DFT results

tetragonal Ru-Co-Pt-Ni compound RuCoPtNi (P4mm), (110) facet, 7.4 Å film
functional: SevenNet-0 (machine-learned potential)
E_surf: 2.1 J/m²

MnP-type NiSi (Pnma), (001) surface, 5.5 Å film
functional: DFT (LDA)
E_surf: 2.2 J/m²

NiAuSn2 (P-3m1), (10-10) surface, 10.9 Å film
functional: DFT (PBEsol)
remark: doubtful: it includes the strain energy of another functional's geometry
E_surf: 1.0 J/m²

PbSnO2 (P4mm), sheet, 3 layers
functional: DFT (LDA)
computed direct gap E_g,dir: 0.207 eV

orthorhombic potassium silver arsenide (K2AgAs) (Cmcm), point defect Sn_As, 25% Sn
functional: DFT (PBE)
total spin moment per cell: 1 Bohr magnetons
maximum atom-resolved spin moment: 0.151 Bohr magnetons

HgZnTe2 (R3m), neutral Te-on-Zn antisite, 28-atom cell, from the pure elements
functional: PET-OMAD-S+D3(BJ) (machine-learned potential)
defect formation energy: 2.2 eV

ThSi2-type barium digermanide, (110) facet, 8.3 Å film
functional: PET-OMat-S (machine-learned potential)
E_surf: 0.5 J/m²

monoclinic yttrium gallium indium nitride (Y3Ga2InN6) (Cm)
functional: PET-MAD-S 1.6 (machine-learned potential)
mean atomic volume: 13 A^3/atom